{"formula": "ordered Sn₀.₅Ge₀.₅", "sg": "P-6m2", "case": "neutral tin vacancy defect (VSn) (site 3 of 3), 36-atom cell, Ge-rich", "xc": "DFT-r2SCAN", "formation energy [eV]": 2.8}